Within mBJ, Ba3As2S8 (P-3m1) is found to have a harmonic mean of the directional hole effective masses of 0.946 m_e and a median energy of optical excitations of 6.923 eV.